DFT results

At the r2SCAN+rVV10 with independent particles and HSE06's gap level, Na2SnO2 (Pbcn) shows a linear absorption coefficient at a wavelength of 589 nm of 0.00 per μm. At the r2SCAN+rVV10 with independent particles and HSE06's gap level, Na₂Ge₂Se₅ (No. 63) shows a linear absorption coefficient at a wavelength of 589 nm of 0.00 per μm. According to an independent-particle absorption spectrum (r2SCAN, shifted to HSE06's gap), ThTi2O6 (C2/m) has a linear absorption coefficient at a wavelength of 589 nm of 0.00 per μm, an optical birefringence at 589 nm of 0.044 and a computed energy of the absorption threshold above the fundamental gap of 0.28 eV. At the r2SCAN with independent particles and HSE06's gap level, NbOBr2 (C2/m) (gap: HSE06, wavelength: 589, thickness: 500) shows a linear absorption coefficient at a wavelength of 589 nm of 1.14 per μm, a photovoltaic efficiency limit for an absorber thickness of 500 nm of 9.9 % and an IPA optical dielectric constant of 5.73.